DFT results

formula; symmetry; case; theory; result
4H-carborundum; -; Ti–Be complex (Ti_{Si}–Be_{Si}); hybrid DFT (HSE06); "complex binding energy (Fermi level at the valence band maximum, isolated defects minus complex) 0.22 eV; complex binding energy (Fermi level in the middle of the gap, isolated defects minus complex) 0.22 eV; complex binding energy (Fermi level at the conduction band minimum, isolated defects minus complex) 0.10 eV; complex binding energy (neutral defects, isolated defects minus complex) 0.22 eV"
CaCuP4O12; C2/c; (11-1)-oriented surface, outermost layer O (out of PO), subsurface half a plane of P, 3 O, P (out of PO) and O; DFT (r2SCAN); sphere-integrated magnetisation of the outermost copper atoms 0.72 μ_B